We ran r²SCAN on Nd2SiO4Se in Pbcm, #57 and found that its me* (DOS) is 2.0 mₑ, its effective density of states in the conduction band at 300 K is 7.3e+19 cm⁻³, its energy separation to the next conduction band is 0.04 eV, its effective mass of a hole (m*h) is 1.0 mₑ, its hole density-of-states effective mass is 6.0 mₑ and its effective DOS Nv (T = 300 K) is 3.7e+20 cm⁻³.

When CuSr2LiP2 in P-6m2, #187 is calculated with r²SCAN, the me* (DOS) is 4.0 mₑ, the effective density of states in the conduction band at 300 K is 2e+20 cm⁻³, the energy separation to the next conduction band is 0.00 eV, the effective mass of a hole (m*h) is 0.34 mₑ, the hole density-of-states effective mass is 0.68 mₑ and the effective DOS Nv (T = 300 K) is 1.4e+19 cm⁻³.

When BN in P-6m2, #187 is calculated with r2SCAN+rVV10, the me* (DOS) is 4.1 mₑ, the effective density of states in the conduction band at 300 K is 2.1e+20 cm⁻³, the energy separation to the next conduction band is 0.64 eV, the effective mass of a hole (m*h) is 1.9 mₑ, the hole density-of-states effective mass is 7.3 mₑ and the effective DOS Nv (T = 300 K) is 4.9e+20 cm⁻³.

We ran r²SCAN on TaBaH7 in P21, #4 and found that its me* (DOS) is 1.1 mₑ, its effective density of states in the conduction band at 300 K is 2.8e+19 cm⁻³, its energy separation to the next conduction band is 0.83 eV, its effective mass of a hole (m*h) is 1.6 mₑ, its hole density-of-states effective mass is 3.5 mₑ and its effective DOS Nv (T = 300 K) is 1.7e+20 cm⁻³.

We ran r²SCAN on UMgAgS4 in Imma, #74 and found that its me* (DOS) is 4.6 mₑ, its effective density of states in the conduction band at 300 K is 2.5e+20 cm⁻³, its energy of the next same-spin conduction band above the lowest conduction band is 0.02 eV, its effective mass of a hole (m*h) is 2.5 mₑ, its hole density-of-states effective mass is 4.4 mₑ and its effective DOS Nv (T = 300 K) is 2.3e+20 cm⁻³.

We ran r2SCAN+rVV10 on SnBa2S4 in Ama2, #40 and found that its me* (DOS) is 0.67 mₑ, its effective density of states in the conduction band at 300 K is 1.4e+19 cm⁻³, its energy separation to the next conduction band is 0.06 eV, its effective mass of a hole (m*h) is 1.5 mₑ, its hole density-of-states effective mass is 1.5 mₑ and its effective DOS Nv (T = 300 K) is 4.8e+19 cm⁻³.

When AgY2RbS4 in Cmcm, #63 is calculated with r2SCAN+rVV10, the me* (DOS) is 1.5 mₑ, the effective density of states in the conduction band at 300 K is 4.4e+19 cm⁻³, the energy separation to the next conduction band is 0.00 eV, the effective mass of a hole (m*h) is 0.88 mₑ, the hole density-of-states effective mass is 1.2 mₑ and the effective DOS Nv (T = 300 K) is 3.3e+19 cm⁻³.

When Mo3UCs2O12 in P2/c, #13 is calculated with r2SCAN+U, the me* (DOS) is 1.3 mₑ, the effective density of states in the conduction band at 300 K is 3.7e+19 cm⁻³, the energy of the next same-spin conduction band above the lowest conduction band is 0.00 eV, the ΔE from CBM to opposite-spin CBM is 0.10 eV, the effective mass of a hole (m*h) is 1.4 mₑ and the hole density-of-states effective mass is 1.9 mₑ.

When RbMgHF2 in P4/mmm is calculated with r²SCAN, the me* (DOS) is 0.95 mₑ, the effective density of states in the conduction band at 300 K is 2.3e+19 cm⁻³, the energy separation to the next conduction band is 2.85 eV, the effective mass of a hole (m*h) is 2.3 mₑ, the hole density-of-states effective mass is 6.3 mₑ and the effective DOS Nv (T = 300 K) is 4e+20 cm⁻³.

When RhLaSr3O6 in R-3c, #167 is calculated with r²SCAN, the me* (DOS) is 12 mₑ, the effective density of states in the conduction band at 300 K is 1e+21 cm⁻³, the energy separation to the next conduction band is 0.00 eV, the effective mass of a hole (m*h) is 3.6 mₑ, the hole density-of-states effective mass is 7.0 mₑ and the effective DOS Nv (T = 300 K) is 4.6e+20 cm⁻³.

We ran r2SCAN+U on Ruddlesden–Popper Fe2La2SrO7 in I4/mmm, #139 and found that its me* (DOS) is 14 mₑ, its effective density of states in the conduction band at 300 K is 1.3e+21 cm⁻³, its energy of the next same-spin conduction band above the lowest conduction band is 0.00 eV, its effective mass of a hole (m*h) is 1.0 mₑ, its hole density-of-states effective mass is 3.0 mₑ and its effective DOS Nv (T = 300 K) is 1.3e+20 cm⁻³.

When C10H12La2O16 in P21/c, #14 is calculated with r2SCAN+rVV10, the me* (DOS) is 13 mₑ, the effective density of states in the conduction band at 300 K is 1.2e+21 cm⁻³, the energy separation to the next conduction band is 0.00 eV, the effective mass of a hole (m*h) is 9.3 mₑ, the hole density-of-states effective mass is 11 mₑ and the effective DOS Nv (T = 300 K) is 9e+20 cm⁻³.

When LaPSe in Pnma is calculated with r2SCAN+rVV10, the me* (DOS) is 0.45 mₑ, the effective density of states in the conduction band at 300 K is 7.6e+18 cm⁻³, the energy separation to the next conduction band is 0.00 eV, the effective mass of a hole (m*h) is 2.9 mₑ, the hole density-of-states effective mass is 5.0 mₑ and the effective DOS Nv (T = 300 K) is 2.8e+20 cm⁻³.

We ran r²SCAN on stannite CoCu2GeSe4 and found that its me* (DOS) is 3.9 mₑ, its effective density of states in the conduction band at 300 K is 2e+20 cm⁻³, its energy of the next same-spin conduction band above the lowest conduction band is 0.20 eV, its effective mass of a hole (m*h) is 1.0 mₑ, its hole density-of-states effective mass is 3.1 mₑ and its effective DOS Nv (T = 300 K) is 1.4e+20 cm⁻³.

We ran r2SCAN+U on NpNiAc2O8 in P-1, #2 and found that its me* (DOS) is 18 mₑ, its effective density of states in the conduction band at 300 K is 1.9e+21 cm⁻³, its energy of the next same-spin conduction band above the lowest conduction band is 0.40 eV, its ΔE from CBM to opposite-spin CBM is 0.01 eV, its effective mass of a hole (m*h) is 4.4 mₑ and its hole density-of-states effective mass is 4.7 mₑ.

When HfKCsO3 in Cmcm, #63 is calculated with r²SCAN, the me* (DOS) is 0.45 mₑ, the effective density of states in the conduction band at 300 K is 7.7e+18 cm⁻³, the energy separation to the next conduction band is 1.13 eV, the effective mass of a hole (m*h) is 2.7 mₑ, the hole density-of-states effective mass is 5.2 mₑ and the effective DOS Nv (T = 300 K) is 2.9e+20 cm⁻³.

When scheelite-type CrCaO4 is calculated with r²SCAN, the me* (DOS) is 2.6 mₑ, the effective density of states in the conduction band at 300 K is 1e+20 cm⁻³, the energy separation to the next conduction band is 0.17 eV, the effective mass of a hole (m*h) is 4.4 mₑ, the hole density-of-states effective mass is 9.5 mₑ and the effective DOS Nv (T = 300 K) is 7.3e+20 cm⁻³.

When MgMn2O8 in P-3m1 is calculated with r2SCAN+rVV10, the me* (DOS) is 6.4 mₑ, the effective density of states in the conduction band at 300 K is 4e+20 cm⁻³, the energy separation to the next conduction band is 0.00 eV, the effective mass of a hole (m*h) is 3.4 mₑ, the hole density-of-states effective mass is 12 mₑ and the effective DOS Nv (T = 300 K) is 9.8e+20 cm⁻³.

We ran r²SCAN on MgZnO2 in Pmc21 and found that its me* (DOS) is 0.31 mₑ, its effective density of states in the conduction band at 300 K is 4.2e+18 cm⁻³, its energy separation to the next conduction band is 3.97 eV, its effective mass of a hole (m*h) is 2.8 mₑ, its hole density-of-states effective mass is 6.0 mₑ and its effective DOS Nv (T = 300 K) is 3.6e+20 cm⁻³.

When C15H19NO4 in P-1, #2 is calculated with r2SCAN+rVV10, the me* (DOS) is 11 mₑ, the effective density of states in the conduction band at 300 K is 9.4e+20 cm⁻³, the energy separation to the next conduction band is 0.00 eV, the effective mass of a hole (m*h) is 6.5 mₑ, the hole density-of-states effective mass is 8.7 mₑ and the effective DOS Nv (T = 300 K) is 6.5e+20 cm⁻³.

We ran r2SCAN+rVV10 on CeTlS2Cl in P21/m, #11 and found that its me* (DOS) is 28 mₑ, its effective density of states in the conduction band at 300 K is 3.7e+21 cm⁻³, its energy separation to the next conduction band is 0.00 eV, its effective mass of a hole (m*h) is 1.1 mₑ, its hole density-of-states effective mass is 1.9 mₑ and its effective DOS Nv (T = 300 K) is 6.6e+19 cm⁻³.

We ran r2SCAN+rVV10 on BeLi2SiTe4 in I-4, #82 and found that its me* (DOS) is 0.61 mₑ, its effective density of states in the conduction band at 300 K is 1.2e+19 cm⁻³, its energy separation to the next conduction band is 0.95 eV, its effective mass of a hole (m*h) is 0.53 mₑ, its hole density-of-states effective mass is 0.49 mₑ and its effective DOS Nv (T = 300 K) is 8.6e+18 cm⁻³.

When FeHgHF6 in P1, #1 is calculated with r2SCAN+U, the me* (DOS) is 0.83 mₑ, the effective density of states in the conduction band at 300 K is 1.9e+19 cm⁻³, the energy of the next same-spin conduction band above the lowest conduction band is 0.24 eV, the effective mass of a hole (m*h) is 4.1 mₑ, the hole density-of-states effective mass is 6.4 mₑ and the effective DOS Nv (T = 300 K) is 4.1e+20 cm⁻³.

When NpY2Tl3S6 in C2/m, #12 is calculated with r2SCAN+rVV10, the me* (DOS) is 3.2 mₑ, the effective density of states in the conduction band at 300 K is 1.4e+20 cm⁻³, the energy of the next same-spin conduction band above the lowest conduction band is 0.03 eV, the effective mass of a hole (m*h) is 6.8 mₑ, the hole density-of-states effective mass is 6.9 mₑ and the effective DOS Nv (T = 300 K) is 4.5e+20 cm⁻³.